{"formula": "orthorhombic bismuth(III) selenide", "sg": "No. 62", "measured": "Bi2Se3 (R-3m): hole mass = 0.12 m_e", "xc": "r²SCAN", "reciprocal of the direction-averaged inverse hole effective mass [m_0]": 0.561}